Simulation summary

PBE0 gives monoclinic InSe a calculated bandgap energy of 1.7 eV. Experimentally, InSe (layered) has a band gap of 1.29 eV (indirect).
hybrid DFT (HSE06) predicts that ordered Ga$_{0.5}$Al$_{0.5}$As in R3m, rhombohedral (-2.4% biaxial strain in the (0001) plane) has a calculated bandgap energy of 1.8 eV.
DFT (r2SCAN) predicts that Mg2ScSbO2 in I4/mmm (at 4 GPa) has an average volume per atom of 14 Å^3/atom.
DFT-PBE predicts that Ta$_2$Mo$_2$GeSi$_7$ in P4mm, tetragonal has a DOS near E$_F$ (about ±0.4 eV) of 0.251 states/eV per atom.